Calculated properties

Y4N2Te3 (C2/m, monoclinic), (010) slab, 8.1 Å thick by DFT (r2SCAN) → ionization energy 4.43 eV
V-phase Sc2AlSi2 by HSEsol → D(E) averaged from about 0.4 eV below to about 0.4 eV above EF 0.270 states/eV per atom